Simulation summary

Q: What does DD-PBE0 give for H_i defect in amorphous In-W oxide, cation ratio In:W = 14:1 (Fermi level at the conduction band minimum, against ½H2) (remark: a learned potential made the glass; not checked against measurements; single trapped electrons weren't searched, and may be lower in hybrids)?
A: The standard deviation over samples of the formation energy at the most stable site, charge +1 is 0.17 eV and the s.d. across samples of the lowest-energy-site defect formation energy (charge state -1, hydride-only data for charge state -1) is 0.17 eV.